Simulation summary

Within PBEsol, Cu3SnTe4 (space group I-42m) is found to have an elastic constant C33 of 74.16 GPa, an elastic constant C44 of 25.14 GPa, a Poisson's ratio (Voigt–Reuss–Hill average) of 0.355, an isotropic aggregate VP of 3.620 km/s, an aggregate shear-wave velocity VS of 1.714 km/s and a θD^el of 191.7 K.